We ran r2SCAN + SOC on C<sub>20</sub>H<sub>20</sub>N<sub>6</sub>O<sub>8</sub>Zn (space group P-1, no. 2) and found that its energy separation of the spin-split valence bands is 0.00 meV, its linear-in-k valence-band spin-splitting parameter is 0.00 eV Å, its spin splitting Δ<sub>CB</sub> is 0.00 meV and its CB spin-splitting coefficient α is 0.00 eV Å.